Calculations on the N_O–V_O center in InGaZnO₄ (IGZO) (P2/m, No. 10) (Ga and Zn ordered in rows, charge 0, spin 1/2, on the O site with 2 Ga and 2 Zn at a mean 1.99 Å and the O site with 2 Ga and 2 Zn at a mean 2.03 Å, about C1 symmetry, nucleus: Zn with 4 O at 1.96 to 2.17 Å, 3.32 Å from the atom with the most spin) with r2SCAN on HSE06 geometries (remark: this charge is never the stable one) yield a C_Q(⁶⁷Zn) of 34.0 MHz and a Voronoi atomic spin population ρ of 0.136 electrons.
Calculations on the reaction Ru(C6H6)(chd)* + O* → Ru(cyclo[CCHCHCHCHCH])(chd)* + OH* on Ru(10-15) (chd: 1,3-cyclohexadiene) with harmonic transition-state theory on r2SCAN+rVV10//rev-vdW-DF2 (remark: the same calculation in rev-vdW-DF2 missed its lab check on barriers) yield a common logarithm of the rate constant of the forward reaction in s⁻¹ per site, at 200 °C and unit coverages of 0.3, a common logarithm of the rate constant of the forward reaction in s⁻¹ per site, at 300 °C and unit coverages of 2.7, a common logarithm of the rate constant of the forward reaction in s⁻¹ per site, at 400 °C and unit coverages of 4.3 and a log10 of the reverse rate constant in s⁻¹ at 300 °C, per site at unit coverages of -11.8.
Calculations on interstitial Ru in monoclinic HfO2 (P21/c) (net spin 1 μB at charge +3 and 2 μB at charge +2) with HSE06 + one-dimensional multiphonon theory (remark: a lower electronic state was found; the spin is unsure; from an extrapolated curve; other routes probably dominate; such values missed their lab check badly, and real capture can be far faster) yield a direct multiphonon electron capture cross-section at 300 K, charge state +3 of 2.8e-22 cm², a direct multiphonon electron capture cross-section at 150 K, charge state +3 of 5.4e-23 cm², a direct multiphonon electron capture cross-section at 450 K, charge state +3 of 1.4e-21 cm², an electron capture coefficient C_n at 300 K by direct multiphonon capture, initial charge state +3 of 2.6e-15 cm³/s and an activation energy of the electron capture cross-section near 300 K, charge state +3 of 0.09 eV.
Calculations on Sn_6/α-cristobalite SiO₂(101), F coverage 4.9 per nm² (unreacted adsorbed state) with DFT-PBEsol (remark: the same calculation in r2SCAN+rVV10 missed its lab check; the flat form isn't level) yield an energy of the heaped or upright form less the flat-lying form of -1.66 eV.
With r2SCAN molecular dynamics, we obtain for a PKA on the Si sublattice of Si (silicon) (Fd-3m, No. 227) ([0.78 0.26 1] recoil in a 144-atom cell at 0 K, 4-fold Si coordination, launched 25° from the vector to a bonded neighbour, initial line of flight passing 0.9 Å from the Si atom 3.7 Å ahead) (remark: not checked against measurements; may be too low, as the damage wasn't relaxed; from the kinematics of one head-on collision with a free atom) a kinematic threshold energy E_th of incident H ions for any lasting lattice damage of 147 eV, a kinematic threshold energy E_th of incident He ions for any lasting lattice damage of 45.1 eV, a kinematic threshold energy E_th of incident B ions for any lasting lattice damage of 24.5 eV, a kinematic threshold energy E_th of incident F ions for any lasting lattice damage of 20.5 eV, a kinematic threshold energy E_th of incident Ar ions for any lasting lattice damage of 20.3 eV and a kinematic threshold energy E_th of incident As ions for any lasting lattice damage of 24.8 eV.
Calculations on tetragonal (P42/nmc) HfO2 with Ca on 9.38% of the cation sites and compensating vacancies on 4.69% of the O sites (stress-free, one quasi-random Hf29Ca3O61 cell) with r2SCAN+rVV10 (remark: not checked against measurements; the tetragonal cell is distorted, and is tetragonal only on average; nearer to cubic than to tetragonal) yield a shortest pseudocubic lattice parameter of 5.093 Å, a middle pseudocubic lattice parameter of 5.103 Å and a longest cell edge in the pseudocubic setting of 5.108 Å.
Calculations on CH₃C(O)CCCH₂(a) → CH₃CCCCH₂(a) + O(a) on the (110) face of CsCl-prototype RuSi terminated by both Ru and Si with rev-vdW-DF2 (remark: this method missed its lab check) yield a reaction barrier measured from the adsorbed reactant of 1.15 eV.
With harmonic transition-state theory on rev-vdW-DF2, we obtain for cyclo[CH₂CH₂CH₂CH₂CH]_ads → cyclo[CH₂CH₂CH₂CHCH]_ads + H_ads at the Co/Si-terminated CoSi₂(110) surface (remark: this method missed its lab check on barriers) a log10 of the forward rate constant in s⁻¹ at 200 °C of 7.3, a log10 of the forward rate constant in s⁻¹ at 300 °C of 8.3, a log10 of the forward rate constant in s⁻¹ at 400 °C of 9.0 and a log10 of the reverse rate constant in s⁻¹ at 300 °C, per site at unit coverages of 6.9.
Calculations on perovskite-type CaTiO₃ ((001) film clamped to the lattice of SrMoO3, space group Pmn21, pseudocubic axes a ≤ b, single domain at 0 K and fixed strain) with DFT-PBEsol (remark: the same calculation in r2SCAN+rVV10 missed its lab check; the cell is polar, so this may be a frozen ferroelectric's response; r2SCAN+rVV10 overestimates undoped CaTiO3's permittivity) yield a directionally averaged static relative permittivity ε_r of 38.9, a static out-of-plane permittivity of 47.2, a static ε_r (E ∥ a) of 34.8, a static dielectric constant along b of 34.8 and a static relative permittivity along the c axis of 47.2.
Calculations on LuNi₂Al₃ (P6/mmm, No. 191) (structure optimized with r2SCAN) with LAK yield a product of bulk resistivity and electron mean free path for current along a, with constant mean free path of 18.1 ×10⁻¹⁶ Ω m², a ρ₀λ product along c (constant mean free path approximation) of 13.3 ×10⁻¹⁶ Ω m² and a ρλ (constant λ, from direction-averaged σ) of 16.1 ×10⁻¹⁶ Ω m².
With rev-vdW-DF2//r2SCAN+rVV10, we obtain for F/Mo(110) with 3.6 F atoms nm⁻² adsorbed on the originally clean surface (periodic surface cell, 0.84 nm² in area) (remark: r2SCAN+rVV10 missed its lab check on level shifts) a Φ of 4.81 eV and a modification-induced work function change, ΔΦ of 0.03 eV.